Simulation summary

V6AlP [Pm-3] was studied in DFT (LDA), where its DOS near EF (about ±0.2 eV) equals 1.378 states/eV per atom.
Within PET-OMAD-S (machine-learned potential), Al2C4Ti3W3 [P3m1] is found to have a c44 of 146.5 GPa.